Simulation summary

1. the gas-phase protolysis Sn(CH3O)(CH3)3 + CH3OH → Sn(CH3O)2(CH3)2 + CH4: transition-state theory with Eckart tunneling on CCSD(T)//ωB97X-D3(BJ) (remark: the same calculation in ωB97M-V missed its lab check on rates; its basis overbinds saddles with such heavy atoms, so the barrier is probably too low) decadic logarithm of the reaction rate constant in cm³ per molecule per second at 100 °C in the high-pressure limit -30.3, decadic logarithm of the reaction rate constant in cm³ per molecule per second at 200 °C in the high-pressure limit -27.1, decadic logarithm of the reaction rate constant in cm³ per molecule per second at 300 °C in the high-pressure limit -24.9, decadic logarithm of the reaction rate constant in cm³ per molecule per second at 400 °C in the high-pressure limit -23.3
2. Si, In_Si–Cr_i complex, charge +1, spin 2, about Cs symmetry, nucleus: Si with 4 Si at 2.33 to 2.41 Å and 1 Cr at 2.56 Å, 2.56 Å from the atom with the most spin: r2SCAN on HSE06 geometries Voronoi spin population of the atom 0.062 electrons
3. reactant complex of the gas-phase ligand exchange Ti(CH3)2CpCl + Al(CH3)3 → Ti(CH3)3Cp + Al(CH3)2Cl, S = 0: PBE0-D3(BJ)//ωB97X-D3(BJ) (remark: not checked against measurements) enthalpy relative to the separated reactants at 298 K -43.0 kJ/mol
4. second intermediate in the aqueous cleavage of the Ge-Si bond of GeH2(OH)-SiH3 (a cluster model of SiGe) by F⁻ with NH4⁺, 3 further explicit waters, etchant at 1 mol/L, its parts already together, associative path; at this point: with the bond broken and a new group on the center: ωB97M-V/SMD//B3LYP-D4 IAO charge on the central Ge atom 1.23 e, IAO charge on the leaving Si -0.26 e, Wiberg bond index of the newly formed Ge–F bond 0.56
5. MgF2(110), ligand transfer F* + SOCl2 → Cl* + SOFCl, which hands Cl to a top Mg atom (originally bonded to 5 F), 1.58 nm² cell: ωB97M-V//r2SCAN+rVV10 (remark: r2SCAN+rVV10 missed its lab check on barriers; a lower path may exist; the product has a lower form) overall barrier including desorption (largest rise from any state to a later one) 2.11 eV
6. NH2/H-terminated AlN(10-10), with one NH2 per surface Al and one H per surface N, reaction N-AlMe2* + NH2 → N-AlMe(NH2)* + Me (ligand's substitution by a radical; following N-H* + AlMe3 → N-AlMe2* + CH4; the grafted Al is bonded to one N and one NH2 of the surface), slab model with a 0.93 nm² lateral cell: ωB97M-V//r2SCAN+rVV10 (remark: not checked against measurements) adsorption energy before reaction (negative if bound) -0.33 eV, energy change on going from the separated reactants to the separated products -1.21 eV, energy of reaction from isolated reactants to adsorbed products, before any product desorbs -1.42 eV, energy of desorption of the gaseous product 0.21 eV
7. rutile GeO2, F_O–Ga_Ge complex, most stable configuration of each charge state: HSE06 (remark: not checked against measurements) lowest principal value of the force dipole tensor at defect charge q = 0 (positive when it dilates the crystal) 2.0 eV, intermediate eigenvalue of the elastic dipole tensor in charge state 0 (positive for lattice expansion) 6.7 eV, highest principal component of the elastic dipole tensor, P_max (charge state 0, positive for expansion of the host) 9.5 eV
8. monoclinic Al7BN8 [Cm], Cd_Al center, alloy with ordered site occupancy, 4b crystallographic site with 4 adjacent nitrogen atoms, 1.90 Å away on average: G0W0 from r2SCAN + r2SCAN relaxation energies (remark: an unsure finite-size correction; the host's gap may be too narrow; not converged with the cell's size; not checked against measurements) (+3/+2) triple donor level above the valence band 0.47 eV